Simulation summary

When BaScCuTe3 in Cmcm is calculated with r2SCAN, the volumetric mass density is 5.880 g/cc, the mean nearest-neighbour distance is 2.815 Å, the unit-cell parameter a is 4.342 Å, the b is 14.80 Å, the lattice parameter c is 11.05 Å and the average Te-site bond length (first coordination sphere) is 2.727 Å.